Calculated properties

[vdW-DF-cx] CSn₇ (P4̄3m): D(E) averaged from about 0.4 eV below to about 0.4 eV above EF = 0.379 states/eV per atom, ΔE_mix vs. Fd3̄m Sn and Fd3̄m C = 380.8 meV per atom
[r2SCAN-L] Al₃CoIr₂ (P4/mmm), neutral Co_Ir center, periodic cell with 24 atoms: D(E) averaged from about 0.4 eV below to about 0.4 eV above EF = 0.253 states/eV per atom, electron spin polarization in an energy window around EF = 32.84 %, net magnetic moment of the simulation cell (spin only) = 1.683 μ_B, max. atomic spin moment ms = 0.576 μ_B
[r2SCAN+rVV10] FeNiPdPt (I4̄m2), neutral Fe_Ni center, periodic cell with 32 atoms: D(E) averaged from about 0.4 eV below to about 0.4 eV above EF = 0.707 states/eV per atom, electron spin polarization in an energy window around EF = -61.28 %, net magnetic moment of the simulation cell (spin only) = 41.39 μ_B, max. atomic spin moment ms = 3.439 μ_B
[DFT (r2SCAN)] B2 cobalt monosilicide, Mn_Co center, on 1 of 16 sublattice sites: D(E) averaged from about 0.4 eV below to about 0.4 eV above EF = 0.255 states/eV per atom, electron spin polarization in an energy window around EF = -0.72 %, net magnetic moment of the simulation cell (spin only) = 13.75 μ_B, max. atomic spin moment ms = 1.049 μ_B
[vdW-DF-C09] Ta2W2SSe7 (P3m1): D(E) averaged from about 0.4 eV below to about 0.4 eV above EF = 0.365 states/eV per atom
[HSE12s] Ba7Al4Ge9 (Fmm2): D(E) averaged from about 0.4 eV below to about 0.4 eV above EF = 0.279 states/eV per atom
[DFT (PBEsol)] CaMgPd2Ga2 (P-3m1), Cu substituting for Pd, 1 in 12: D(E) averaged from about 0.4 eV below to about 0.4 eV above EF = 0.414 states/eV per atom
[DFT (PBEsol)] Ta2CrC3 (P-3m1), neutral Cr vacancy, 48-atom cell: D(E) averaged from about 0.4 eV below to about 0.4 eV above EF = 0.434 states/eV per atom, electron spin polarization in an energy window around EF = 16.18 %, net magnetic moment of the simulation cell (spin only) = 6.599 μ_B, max. atomic spin moment ms = 1.565 μ_B
[DFT (r2SCAN)] TiPdGe (P-62m), Cd substituting for Ge (next to 6 Pd and 3 Ti), 1 in 9 (remark: doubtful: the average over energy may be far from the value at the Fermi level itself, and can even change the other way): D(E) averaged from about 0.4 eV below to about 0.4 eV above EF = 0.634 states/eV per atom
[DFT (r2SCAN)] Mg₂Sc₃Zr (P4/mmm): D(E) averaged from about 0.4 eV below to about 0.4 eV above EF = 1.005 states/eV per atom, Hill shear modulus = 35.06 GPa, Young's modulus (Voigt–Reuss–Hill average) = 87.14 GPa, elastic modulus C11 = 113.1 GPa, elastic modulus C12 = 11.72 GPa, elastic modulus C13 = 46.85 GPa
[DFT (PBEsol)] La₆NO₅ (C2/m), neutral V_O center (site 2 of 3), periodic cell with 36 atoms: D(E) averaged from about 0.4 eV below to about 0.4 eV above EF = 0.503 states/eV per atom
[DFT (LDA)] PdSe2 (Pa-3): D(E) averaged from about 0.4 eV below to about 0.4 eV above EF = 0.557 states/eV per atom
[hybrid DFT (HSE06)] Sr5Mg4Zn (P4/mmm), Al substituting for Zn, 1 in 4: D(E) averaged from about 0.4 eV below to about 0.4 eV above EF = 0.726 states/eV per atom
[HISS] CRhV₂ (P6₃/mmc): D(E) averaged from about 0.4 eV below to about 0.4 eV above EF = 0.501 states/eV per atom
[vdW-DF-cx] paramontroseite vanadium dioxide (Pnma): D(E) averaged from about 0.4 eV below to about 0.4 eV above EF = 0.513 states/eV per atom, electron spin polarization in an energy window around EF = 90.43 %, max. atomic spin moment ms = 1.006 μ_B
[DFT (r2SCAN)] PtZn2Al (P63/mmc), neutral Al-on-Zn antisite, 32-atom cell: D(E) averaged from about 0.4 eV below to about 0.4 eV above EF = 0.198 states/eV per atom